{"formula": "Zn5CuHf6", "sg": "#71", "xc": "SevenNet-0 (machine-learned potential)", "lowest optical phonon at the zone centre (negative if imaginary) [cm⁻¹]": 33.88}
{"formula": "zinc orthosilicate phase II", "case": "platinum-on-silicon substitution (Pt_Si), 1/4 substitution", "xc": "PBEsol", "net spin moment of the cell [μB]": 1.999, "largest spin moment on one atom [μB]": 0.890}
{"formula": "AgBa6N", "sg": "#148", "case": "neutral hydrogen interstitial defect (H_i), supercell of 32 atoms", "xc": "r2SCAN", "density of states within about 0.4 eV of the Fermi level [states/eV per atom]": 1.009}
{"formula": "PtY2Te(11-20) surface", "sg": "#166", "case": "4.1 Å thick film", "xc": "HSE06", "calculated band gap [eV]": 0.22}
{"formula": "Ru3Nb5", "sg": "#123", "xc": "PBEsol", "density of states within about 0.2 eV of the Fermi level [states/eV per atom]": 1.156, "elastic constant C11 [GPa]": 252.3, "elastic constant C12 [GPa]": 267.4, "elastic constant C13 [GPa]": 198.8, "elastic constant C33 [GPa]": 299.9, "elastic constant C44 [GPa]": 69.97}
{"formula": "Ag2SrS2", "sg": "#70", "case": "potassium-on-strontium substitution (K_Sr), 1/6 substitution", "xc": "PET-OMat-S (machine-learned potential)", "substitution energy [eV]": 2.36}
{"formula": "BaSrZrMnO6", "sg": "F-43m", "xc": "MACE-MPA-0 (machine-learned potential)", "remark": "not the ground state", "bulk modulus [GPa]": 141}
{"formula": "AuPd4Ca5(101) surface", "sg": "#123", "case": "13.7 Å thick film", "xc": "r2SCAN", "surface energy [J/m²]": 1.20}
{"formula": "InSrBF6", "sg": "#1", "case": "ultrathin sheet, 1L", "xc": "HSE06", "remark": "doubtful", "electron affinity [eV]": 3.30}
{"formula": "TaSiC2", "sg": "#115", "case": "neutral silicon vacancy defect (Vac_Si), supercell of 32 atoms", "xc": "r2SCAN", "density of states within about 0.4 eV of the Fermi level [states/eV per atom]": 0.300}
{"formula": "Al2Te5", "sg": "#12", "case": "ultrathin sheet, 2-layer", "xc": "rVV10", "electron affinity [eV]": 3.94}
{"formula": "AlGa2CrO6", "sg": "#146", "case": "neutral gallium vacancy defect (Vac_Ga) (site 2 of 2), supercell of 40 atoms", "xc": "MS0", "net spin moment of the cell [μB]": 9, "largest spin moment on one atom [μB]": 2.467}
{"formula": "RhPoBr", "case": "neutral bromine vacancy defect (Vac_Br) in a sheet, supercell of 36 atoms", "xc": "LDA", "remark": "doubtful", "work function [eV]": 4.54}
{"formula": "MgRhZn", "sg": "I4/mmm", "case": "(001) surface, 13.6 Å film", "xc": "HSE06", "remark": "doubtful: it includes the strain energy of another functional's geometry", "surface energy [J/m²]": 0.77}
{"formula": "Nb3GaN", "sg": "Cmcm", "xc": "r²SCAN-L", "volume [Å³ per atom]": 14.6}
{"formula": "In3Hg2Ag3Te2Se6", "sg": "#1", "xc": "r2SCAN", "mean distance from Se to its 4 nearest neighbours [Å]": 2.657}
{"formula": "Ga3AlBaO7", "sg": "#173", "xc": "HSE06", "bulk modulus [GPa]": 152}
{"formula": "Na3CoO2", "sg": "P42/mnm", "case": "(100) surface, 9.3 Å film", "xc": "HSE06", "largest spin moment on one atom [μB]": 1.873}
{"formula": "Y8SiBi3Te4", "sg": "#166", "case": "neutral antisite yttrium on the tellurium sublattice (Y_Te) (site 1 of 2), 32-atom supercell, elemental reference states", "xc": "MS-PBEl", "remark": "doubtful: it includes the strain energy of another functional's geometry", "defect formation energy [eV]": 5.00}
{"formula": "SnSr4P", "sg": "#123", "xc": "PBEsol", "lowest optical phonon at the zone centre (negative if imaginary) [cm⁻¹]": 51.16}
{"formula": "triiron silicide (Fe3Si)", "sg": "#194", "case": "indium-on-silicon substitution (In_Si), x_In = 16.7%", "xc": "MVS", "density of states within about 0.4 eV of the Fermi level [states/eV per atom]": 0.608, "spin polarisation near the Fermi level [%]": -41.17, "net spin moment of the cell [μB]": 44.82, "largest spin moment on one atom [μB]": 2.597}
{"formula": "CoTa2", "sg": "#140", "case": "niobium-on-tantalum substitution (Nb_Ta), 1/16 substitution", "xc": "LDA", "density of states within about 0.4 eV of the Fermi level [states/eV per atom]": 0.940}
{"formula": "GaScMg(001) surface", "sg": "#62", "case": "12.4 Å thick film", "xc": "BEEF-vdW", "work function [eV]": 4.06}
{"formula": "AgPdS4(010) surface", "sg": "#13", "case": "3.9 Å thick film", "xc": "HISS", "work function [eV]": 5.84}